First-principles data

formula  space group  case  theory  remark  result
Hf₃GeO₈  P4̄m2, No. 115  -  DFT-PBEsol  -  hole effective mass mh* harmonically averaged over directions 1.289 m0
WMoS4  -  sheet, -1.5% uniaxial strain along a shortest lattice vector  GFN1-xTB (tight binding)  doubtful  hole effective mass mh* harmonically averaged over directions 1.250 m0
LiLaTi₂O₆  I4̄2m, No. 121  at 3 GPa  DFT-r2SCAN  doubtful  hole effective mass mh* harmonically averaged over directions 2.379 m0
gallium orthoniobate (GaNbO₄)  Cmmm, No. 65  -  DFT-PBEsol  -  hole effective mass mh* harmonically averaged over directions 1.750 m0; Hill-averaged shear modulus GH 97.01 GPa; modulus of elasticity (Hill average) 250.6 GPa
CuScS₂  I4̄2d, No. 122  -  DFT (LDA)  -  hole effective mass mh* harmonically averaged over directions 1.343 m0
magnesium titanium trioxide (MgTiO₃)  Pm3̄m, No. 221  -  TASK  doubtful  hole effective mass mh* harmonically averaged over directions 1.206 m0
BaPbSn₂O₆  P4/mmm, No. 123  -0.5% uniaxial strain along [001]  DFT-r2SCAN  doubtful  hole effective mass mh* harmonically averaged over directions 1.536 m0
LuInGa₂O₆  P3̄m1, No. 164  -  SCAN  -  hole effective mass mh* harmonically averaged over directions 2.078 m0
MgCdIn₄S₈  F4̄3m, No. 216  on the lattice of MgCdIn4Se8  DFT-PBE  doubtful  hole effective mass mh* harmonically averaged over directions 1.339 m0
MgCdZn2O4  P1  -  DFT-PBEsol  -  hole effective mass mh* harmonically averaged over directions 0.510 m0; energy relative to the ordered Pm structure -1.672 meV atom⁻¹
MgMnS2  P-4m2  -  r²SCAN+rVV10  -  hole effective mass mh* harmonically averaged over directions 1.622 m0; largest on-site spin moment 4.139 Bohr magnetons
ScIn₂GaO₆  R3, No. 146  -0.75% biaxial strain in the (0001) plane  DFT-PBE  doubtful  hole effective mass mh* harmonically averaged over directions 1.686 m0
YGaAlN3  P3m1  -  DFT (LDA)  -  hole effective mass mh* harmonically averaged over directions 1.032 m0
In₃BP₄  P4̄3m, No. 215  -  PBE+D3  -  hole effective mass mh* harmonically averaged over directions 0.485 m0
Li₂NbBiO₆  R3, No. 146  +4.5% biaxial strain in the (0001) plane  DFT-PBE  doubtful  hole effective mass mh* harmonically averaged over directions 3.015 m0
Sc₂TaNbO₈  P1, No. 1  -  DFT-r2SCAN  -  hole effective mass mh* harmonically averaged over directions 2.538 m0; total energy with respect to the P2 configuration with 75% unlike-atom pairs 37.91 meV atom⁻¹
GeSi2N4  Pm  +1.5% biaxial strain in the (100) plane  DFT-PBE  -  hole effective mass mh* harmonically averaged over directions 1.157 m0; strain energy per atom 6.271 meV atom⁻¹; average in-plane stress (tensile positive) 5.876 GPa
Pb₂SnTiO₆  Amm2, No. 38  -  DFT-PBE  doubtful  hole effective mass mh* harmonically averaged over directions 0.720 m0
TaSbO5  I4mm  -  DFT-PBEsol  doubtful  hole effective mass mh* harmonically averaged over directions 1.462 m0
Ba5P4  Pnma  +1.6% uniaxial strain along [001]  DFT-r2SCAN  -  hole effective mass mh* harmonically averaged over directions 0.790 m0
Li2TaNbO6  R-3  -  PW91  -  hole effective mass mh* harmonically averaged over directions 1.732 m0
ordered Cd₀.₈Zn₀.₂Se  I4̄m2, No. 119  +1.6% uniaxial strain along [001]  DFT-r2SCAN  -  hole effective mass mh* harmonically averaged over directions 0.238 m0; strain energy per atom 0.676 meV atom⁻¹; σ_uniaxial (tensile > 0) 0.511 GPa
In₄Al₃P₃As₄  R3m, No. 160  +0.5% biaxial strain in the (0001) plane  DFT-PBE  doubtful: the gap is so narrow that the bands may be inverted  hole effective mass mh* harmonically averaged over directions 0.104 m0
MgBi₂TiS₆  R3, No. 146  -  AM05  -  hole effective mass mh* harmonically averaged over directions 0.665 m0